Computed values

With MACE-MPA-0 (machine-learned potential), we obtain for B2PN (space group Cm) a G_VRH of 93.49 GPa, a Young's modulus (Voigt–Reuss–Hill average) of 238.3 GPa, a frequency of the highest optical mode at Γ in the computed cell of 653.9 cm^-1, a formation energy referenced to the P63mc phases of BN and BP of 538.8 meV/atom, a Poisson's ratio (Hill) of 0.274 and a Vickers hardness H_V from an empirical formula of 14.12 GPa.

With PBEsol, we obtain for the (11-20) surface of Al2NP (space group No. 156) (7.0 Å film) a conduction band minimum below the vacuum level of 3.87 eV.

With vdW-DF2, we obtain for Zn replacing Al (site 2 of 4) in Al7P3As4 (space group No. 5) (1 in 14) a calculated width of the largest electronic gap close to E_F of 1.750 eV and a calculated electronic gap between occupied and empty levels of 0.000 eV.

With HSE06, we obtain for W2SSeTe2 (space group No. 156) a calculated width of the largest electronic gap close to E_F of 0.930 eV and a calculated electronic gap between occupied and empty levels of 0.930 eV.

Calculations on a sheet of Ge3H (with Cl for the outermost H) with HSE06 yield an ionization potential (IP) of 6.37 eV.

Calculations on the (11-20) surface of CdHgTe2 (space group No. 160) (6.9 Å film) with PET-OMat-S+D3(BJ) (machine-learned potential) yield a γ_surf of 0.33 J/m2.

With r2SCAN, we obtain for a film, in (111) orientation, of CuNi3 (about 8 Å thick, with Ag for the outermost Cu) an E_vac − E_F of 4.95 eV.

Calculations on the (0 1 0) surface of Hf2TiC3 (space group No. 65) (13.5 Å film) with PET-MAD-S 1.6 (machine-learned potential) yield a γ_surf of 1.97 J/m2.

Calculations on Ge2Hf3SiN8 (space group No. 6) with PBEsol yield a cell volume per atom of 14.0 A^3/atom.

Calculations on a sheet of HfSnS2Se2 with PBEsol (remark: doubtful) yield a DOS near E_F (about ±0.4 eV) of 0.155 states/eV per atom.

With r2SCAN, we obtain for the (1 1 0) surface of ScAlN2 (space group No. 123) (8.6 Å film) (remark: doubtful: it includes the strain energy of another functional's geometry) a γ_surf of 1.09 J/m2.

With SevenNet-l3i5 (machine-learned potential), we obtain for Sn4S5TeSe2 (space group No. 8) a cell volume per atom of 26.7 A^3/atom.

Calculations on Hg replacing B in BPS4 (space group No. 82) (1 in 5) with PBEsol+D3(BJ) (remark: doubtful: it includes the strain energy of another functional's geometry) yield a substitutional energy of 2.40 eV.

With PBE, we obtain for As replacing Si (6-fold site) in NbReSi (space group No. 157) (1 in 9) a DOS near E_F (about ±0.4 eV) of 0.506 states/eV per atom.

In the lab, SnO2 (P42/mnm) shows an electron affinity of 4.8 eV. With PBE, we obtain for the (0001) surface of SnO2 (space group No. 154) (8.3 Å film) a conduction band minimum below the vacuum level of 5.63 eV.

Calculations on In4S3Te3 (space group No. 8) with PET-OMat-S+D3(BJ) (machine-learned potential) yield a G_VRH of 12.01 GPa and a Young's modulus (Voigt–Reuss–Hill average) of 31.55 GPa.

In the lab, SiO2 (amorphous) shows an ionisation energy of 9.4 eV. Calculations on the (1 1 0) surface of orthorhombic tridymite (SiO2) (space group No. 20) (8.8 Å film) with LDA yield an ionization potential (IP) of 7.48 eV.

Calculations on the (010) surface of Ge5STe4 (space group Cm) (6.1 Å film) with r2SCAN yield a conduction band minimum below the vacuum level of 4.24 eV.

With MACE-MPA-0+D3(BJ) (machine-learned potential), we obtain for ZnTlGaO4 (space group No. 160) a cell volume per atom of 12.6 A^3/atom.

With PBEsol, we obtain for the (0 0 1) surface of Ag (8.1 Å film) a mean nearest-neighbour (NN) spacing of 2.842 Å, a height difference between the highest and lowest nuclei in the film of 6.028 Å and a shortest interatomic contact of 2.842 Å.

Calculations on a film, in (010) orientation, of Ba3Al2Si2 (about 10 Å thick) with r2SCAN yield a DOS near E_F (about ±0.2 eV) of 0.638 states/eV per atom.

With PBE, we obtain for P substituting for N (next to 6 Nb) in Nb2WCN2 (space group P3m1) (1 in 8) (remark: doubtful: it includes the strain energy of another functional's geometry) a substitutional energy of 2.60 eV.

Calculations on the (001) surface of Ti3CN2 (space group I4/mmm) (6.4 Å film) with LDA yield a DOS near E_F (about ±0.2 eV) of 0.332 states/eV per atom.

Calculations on the (0 0 1) surface of Hf3C2N (space group No. 139) (13.7 Å film) with MACE-MPA-0 (machine-learned potential) yield a γ_surf of 1.98 J/m2.